r2SCAN+rVV10 run on tin indium germanium oxide glass (Sn₀.₃₉In₀.₃₇Ge₀.₂₄O₁.₈₁₅) (remark: a learned potential made the glass) finished: density = 6.130 g/cm³, Young modulus = 104 GPa, average coordination number of the cations = 5.47, average bond length = 2.048 Å, formation energy = -1.75 eV atom⁻¹
r2SCAN+rVV10 run on As-Sb-S-Se glass (25 at.% Sb, 24 at.% S and 16 at.% Se, balance As) (remark: a learned potential made the glass) finished: density = 4.569 g/cm³, Young modulus = 21.5 GPa, mean coordination number = 2.63, average bond length = 2.521 Å, formation energy = -0.0528 eV atom⁻¹
r2SCAN+rVV10 run on SiB₀.₂C₁.₃ glass (mass density 2.400 g cm⁻³) (remark: a learned potential made the glass) finished: Young modulus = 216 GPa, average bond length = 1.866 Å, formation energy = 0.293 eV atom⁻¹, p = -9.6 GPa
DFT-r2SCAN run on Ge₃As₄Se₃ glass (remark: a learned potential made the glass) finished: ε_s = 14.7
r2SCAN+rVV10 run on lead hafnium germanium tellurium oxide glass (Pb₀.₄₈Hf₀.₂Ge₀.₁₇Te₀.₁₅O₁.₅₂) (remark: a learned potential made the glass) finished: density = 7.427 g/cm³, Young modulus = 42.9 GPa, average coordination number of the cations = 4.82, average bond length = 2.194 Å, formation energy = -1.94 eV atom⁻¹
r2SCAN with HSE06's shift run on Si₂₉.₉La₄.₉O₆₁.₃N₃.₉ glass (remark: a learned potential made the glass) finished: refractive index n at λ = 633 nm = 1.591
r2SCAN+rVV10 run on silicon boron oxide glass (Si₀.₇₂B₀.₂₈O₁.₈₆) (remark: a learned potential made the glass) finished: density = 2.117 g/cm³, Young modulus = 51.8 GPa, average coordination number of the cations = 3.71, average bond length = 1.562 Å, formation energy = -2.86 eV atom⁻¹
a learned potential run on Te-Ge-Sb glass (32 at.% Ge and 21 at.% Sb, balance Te) finished: density = 5.689 g/cm³, atomic density = 31.49 atoms/nm³, mean coordination number = 3.166
r2SCAN+rVV10 run on hafnium yttrium aluminum titanium oxide glass (Hf₀.₄₈Y₀.₃₅Al₀.₁₁Ti₀.₀₆O₁.₇₇) (remark: a learned potential made the glass) finished: density = 7.140 g/cm³, Young modulus = 134 GPa, average coordination number of the cations = 6.19, average bond length = 2.149 Å, formation energy = -3.72 eV atom⁻¹
a learned potential run on amorphous As34Si11.5Se54.5 finished: density = 3.817 g/cm³, atomic density = 32.04 atoms/nm³, mean coordination number = 2.58
r2SCAN+rVV10 run on Si₃₁.₂La₁₀.₄O₁₉.₃N₃₉.₁ glass (remark: a learned potential made the glass) finished: density = 4.101 g/cm³, Young modulus = 146 GPa, average coordination number of the cations = 4.77, average bond length = 2.049 Å, formation energy = -1.88 eV atom⁻¹
DFT-r2SCAN run on amorphous Ta65Al20Hf15 oxide (remark: a learned potential made the glass) finished: ε_s = 14.8